compound & space group & theory & result \\
\hline
Zn2Al2O5 & P21 & r2SCAN & density 3.97 g/cm³; cohesive energy (E$_{coh}$) 5.22 eV per atom \\
HfTi$_2$B$_4$ (hafnium titanium boride) & P-4m2, tetragonal & r2SCAN & density 7.31 g/cm³; cohesive energy (E$_{coh}$) 6.71 eV per atom; DOS at the Fermi level 0.337 per eV per atom \\
Sr$_2$H$_3$I & P-3m1, trigonal & r2SCAN & density 4.25 g/cm³; formation energy ΔE$_{cp}$ relative to the most competing phases 2 meV atom⁻¹; cohesive energy (E$_{coh}$) 2.99 eV per atom \\
ThCu$_2$P$_2$ (thorium copper phosphide) & Pnma, orthorhombic & r2SCAN & density 8.18 g/cm³; formation energy ΔE$_{cp}$ relative to the most competing phases -93 meV atom⁻¹; cohesive energy (E$_{coh}$) 5.00 eV per atom; DOS at the Fermi level 0.09 per eV per atom \\